Computed values

SrLaSi3(100) (Cmcm) (9.0 Å thick film) was studied in optB88-vdW (remark: doubtful: it includes the strain energy of another functional's geometry), where its specific surface energy equals 1.26 J/m^2.

Rb2MnI6(111) (Fm-3m) (12.8 Å thick film) was studied in r²SCAN, where its specific surface energy equals 0.08 J/m^2.

Within HISS, BaCaBiBr(10-11) (R-3m) (9.0 Å thick film) (remark: doubtful: it includes the strain energy of another functional's geometry) is found to have a specific surface energy of 0.44 J/m^2.

ordered Cd0.5Hg0.5S0.25Te0.75(11-20) (R3m) (11.2 Å thick film) was studied in Stillinger-Weber (force field), where its specific surface energy equals 0.50 J/m^2.